Calculated properties

Compound, Space group, Case, Functional, Remark, Result, lab value
SnGe7Te8, R3m, Sb on Te's site, a hydrogen-like model (on r2SCAN+rVV10's band mass), a hydrogen-like estimate, "defect's acceptor level, above the valence-band top 0.00 eV; defect's deepest level, from the nearer band edge 0.00 eV", -
SrGa2Te4, Cccm, -, r2SCAN+rVV10, -, density 5.33 g/cm³; energy above competing phases -20 meV/atom; cohesive energy 3.45 eV/atom, -
CeSn3, Pm-3m, -, DFT-r2SCAN, the magnetic order is undecided, largest atomic moment 0.94 μB; magnetisation 0.11 T; size of the spin polarisation at Fermi level 10 %; lead of parallel spins over the best other order 1 meV per magnetic atom, -
Ti4O, Pm-3m, -, DFT-r2SCAN, -, computed band gap 0.00 eV, -
Hf3Al(0001) surface, P63/mmc, -, DFT-r2SCAN, -, surface energy 1.96 J/m2, -
Sc2PdGa8(112) surface, P4/mmm, -, DFT-r2SCAN, -, work function 4.30 eV, -
Sr3Sc2O5Se(001) surface, P4/mmm, -, DFT-r2SCAN, -, ionization energy 5.92 eV, -
cubic BaTiO3, Pm-3m, -, DFT-r2SCAN, -, shear modulus 119 GPa; Young's modulus 293 GPa, "Young's modulus 120 GPa (cubic, ceramic, above Tc); BaTiO3 (P4mm): shear modulus 37 GPa (298 K)"
TiMnGa2, I4/mmm, -, DFT-r2SCAN, -, energy of formation -0.29 eV/atom, -
Wadsley–Roth Nb9VO25, -, substitutional Ru on the vanadium site (Ru_V), "r2SCAN, against HSE06's band edges", -, "defect's donor level, below the conduction-band bottom 1.11 eV; defect's acceptor level, above the valence-band top 2.40 eV", -
GaAl31N32, P-43m, -, DFT-HSE06, -, computed band gap with spin-orbit coupling 4.54 eV, -
η-AuSn4, Ccce, -, r2SCAN+rVV10, -, bulk modulus 65 GPa, -
LiCoSn4, I4/mcm, -, r2SCAN+rVV10, -, energy of formation -0.09 eV/atom, -
MgZr8, Cmcm, (041) surface, DFT-PBEsol, -, surface energy 1.75 J/m2, -
NdMnO4, I41/amd, -, DFT-HSE06, 4f levels left out, computed least direct gap 3.36 eV, -
HfTaC(011) surface, Pnma, -, DFT-r2SCAN, -, work function 3.49 eV, -
CsYZnTe3(100) surface, Cmcm, -, r2SCAN+rVV10, a learned potential puts a cut that couldn't be used 0.06 J/m² lower, semilocal ionisation energy 3.75 eV; semilocal electron affinity 2.14 eV, -
orthorhombic MgSiN2(010) surface, -, atoms: as cut, r2SCAN+rVV10, -, semilocal ionisation energy 6.01 eV; semilocal electron affinity 1.26 eV, -
ilmenite-type ZnTiO3, R-3, (0001) surface, the study of adsorption in HSE06 (starting from r2SCAN's structures), -, adsorption energy of OH by HSE06 2.38 eV, -
Ag16InGa7B8Se32, I-4, -, DFT-HSE06, -, energy of formation -0.36 eV/atom, -
Mo3Mn3B4(113) surface, Amm2, -, DFT-r2SCAN, -, surface energy 2.92 J/m2, -
Bi3SbS6, P21/m, -, r2SCAN+D4, -, bulk modulus 31 GPa, -
Cu4Hg8Ga3RhS16, I-4, -, DFT-r2SCAN, -, net moment 0.06 μB/atom, -
CuHg2InS4, I-42m, -, DFT-r2SCAN, -, volume 23.5 Å³/atom, -